formula, space group, case, functional, remark, result
Ti2CN, I4_1/amd, "diffusion of the Cr_Ti-Vac_Ti complex, an ordered alloy", DFT (r2SCAN), not checked against measurements; activation energies built on it missed their lab check, "migration barrier in all three dimensions 4.34 eV; peak energy of the highest impurity–vacancy exchange step, measured from the most strongly bound impurity–vacancy pair 3.95 eV"
HfSi2, Cmcm, Cl on Si's site near Si on Hf's site, DFT (PBEsol), not checked against measurements, formation energy relative to that of off-center Cl on Hf's site -0.23 eV
gaseous Fe(dmbd)(CO)3, -, "name: tricarbonyl(2,3-dimethylbutadiene)iron", G0W0@ωB97X-D3(BJ)//ωB97X-D3(BJ), not checked against measurements, "ionization energy of occupied level 19, counted from the highest, degenerate levels grouped 16.7 eV; ionization energy of occupied level 20, counted from the highest, degenerate levels grouped 18.6 eV; ionization energy of occupied level 21, counted from the highest, degenerate levels grouped 19.0 eV; ionization energy of occupied level 22, counted from the highest, degenerate levels grouped 20.1 eV; ionization energy of occupied level 23, counted from the highest, degenerate levels grouped 21.7 eV; ionization energy of occupied level 24, counted from the highest, degenerate levels grouped 23.0 eV"
SrO, Fm-3m, "cleavage along the (100) plane, cut between atomic planes 2.58 Å apart, with Sr and O outermost on both sides", DFT (r2SCAN), on a k-mesh that may miss the band edges, calculated Eg (rigid opening δ = 0.15 Å) 3.78 eV; calculated Eg (rigid opening δ = 0.3 Å) 3.73 eV; calculated Eg (rigid opening δ = 0.45 Å) 3.69 eV; calculated Eg (rigid opening δ = 0.6 Å) 3.66 eV; calculated Eg (rigid opening δ = 0.8 Å) 3.63 eV; calculated Eg (rigid opening δ = 1.05 Å) 3.57 eV
"bond-breaking attack by aqueous HF, with H3O⁺ present, on the Ti–O bond of the Ti-silicate model cluster Ti(OSiH3)2(OH)–OSiH3", -, "3 further explicit waters, etchant at 1 mol/L, its parts already together, a path on which the metal first binds the new group", r²SCAN-D4/SMD//B3LYP-D4, "this method missed its lab check; includes the metal's uptake of water; the metal may hold too few waters; forms with a further bridge, which can be much lower, were left out", "G(reactant complex) − G(separated reactants) at 25 °C -4.2 kJ/mol; Gibbs free energy of the first transition state (Ti-F bond formation and H transfer) relative to the separated reactants at 25 °C 13.6 kJ/mol; Gibbs free energy of the first intermediate (bond intact, new non-water ligand on the metal) relative to the separated reactants at 25 °C -18.8 kJ/mol; Gibbs free energy of the second intermediate (bond intact, new non-water ligand on the metal) relative to the separated reactants at 25 °C -23.5 kJ/mol; free energy at 25 °C of the third activated complex (cleavage of the Ti-O bond) with the separated reactants taken as zero 7.9 kJ/mol; Gibbs energy ΔG of the post-reactive complex relative to the reactants at infinite separation (25 °C) -24.3 kJ/mol"
SiGe (F-43m) with V on 1.56% of the Si sites (3.7×10²⁰ cm⁻³), -, "ordered alloy, periodic array of neutral dopants, at the undoped r2SCAN lattice, no spin-orbit coupling", LAK on r²SCAN geometries, the same calculation in HSE06 missed its lab check, optical m* for p-type carriers 0.413 mₑ; ωp (unscreened) 1.11 eV
a Si dangling bond (backed by two O and one Si) with added S near the interface of SiO2 on Si(001) (model 2), -, 0.9 Å into the amorphous SiO2 from interface 1, hybrid DFT (HSE06), "one site in one model; a nearby site is lower; a lower state of another sort isn't counted; the site was built around H, so may be tight; a lower structure may be missing; the passivant also bonds to other atoms; includes a wider rearrangement of the stack; not checked against measurements", energy gain on capture of a free S atom (positive if bound) without change of the charge state -1 4.78 eV
amorphous Ga-Zn mixed oxide with a molar Ga-to-Zn ratio of 1:1, -, "Zn atom (bonded to 3 O; to 4 O without the defect; 2.33 Å from the defect) at an O vacancy holding one H (charge -1; as H on metal; the missing O was bonded to 1 Ga and 2 Zn; nearest metals Ga at 1.7 Å, Zn at 2.0 Å, Zn at 2.3 Å, Zn at 2.8 Å and Ga at 3.6 Å)", DFT (r2SCAN), "not checked against measurements; a learned potential made the glass; it may ionize in a larger cell; metals trap two of the electrons; without the cell's charged background, about 0.2 eV higher per unit of positive charge; with the core hole its sign may differ", initial-state chemical shift of the Zn 1s binding energy from its mean in the defect-free film 0.94 eV; defect-induced initial-state shift in the Zn 1s binding energy of the same atom 1.50 eV
the reaction Ir(MeCp)(cod)* → Ir(cod)* + (MeCp)* on Ir(111) precovered with 3.7 NH per nm², -, "1.61 nm² cell, cod: 1,5-cyclooctadiene", harmonic transition-state theory on rev-vdW-DF2, "this method missed its lab check on clean surfaces' barriers; the layer has a lower arrangement that the search missed; the barrier may be too high, as the path starts above the reactants' lowest state; the search may have missed a lower arrangement of the layer; the saddle is mainly another motion than the bond's breaking; may be too fast, as any rise to the separated fragments isn't counted", "log10 kf(200 °C) in s⁻¹ -2.4; log10 kf(300 °C) in s⁻¹ 0.3; log10 kf(400 °C) in s⁻¹ 2.2; log10(reaction probability per collision from the gas) at 300 °C, site blocking by the layer ignored -8.7"
(101) surface of α-cristobalite SiO2 with 4.9 Q³ silanols/nm², -, "band of the Si-O stretch of O bonded to Ru and Si (one mode per cell) at the reacting site after the step O-Ru(C5H5)* + H2O + H2O → O-Ru(OH)* + CpH + H2O (earlier: RuCp2 binds at O-H and loses Cp as CpH), 1.6 nm² cell", DFT (PBEsol), the product may have lower forms, average bond length for the stretching mode 1.608 Å
"Si-site Cu at the commensurate MoSi2(110)/TaN(0001) heterointerface, with tetragonal MoSi2 and Ta-terminated TaN of WC type", -, "one solute atom per 0.71 nm², matched at 4:9 surface cells, rotated by 0.1°, TaN strained by 2.8% and 2.5%", DFT (r2SCAN), "not checked against measurements; an idealized interface, with no sites tried inside the TaN; the host has moments that may be an artifact; the conductor would break within itself first", "EFS^seg, bulk MoSi2 substitutional site to MoSi2 fracture surface (negative if bound) -0.95 eV"
"amorphous Si2N2O surface with 1.7 NH2/nm², 3.4 OH/nm² and 3.4 NH/nm²", -, "etch step (*O)2Si(OH)2 + H2O(g) → (*O)Si(OH)3 + *OH (H2O breaking the Si-O back bond; once the site has reacted with 1 H2O), at the Si that starts bonded to O at 1.60, O at 1.63, O at 1.63 and O at 1.63 Å, whose 1.60 Å bond breaks, 1.18 nm² cell", r²SCAN+rVV10, "one patch of a glass that a learned potential made; one site of one small amorphous model; the surface is metastable, as it has a lower form", "ZPE correction to Ea (adsorbed state → TS) -0.10 eV; zero-point energy difference, transition state minus isolated reactants 0.02 eV; zero-point contribution to the adsorption energy of the reactant 0.12 eV"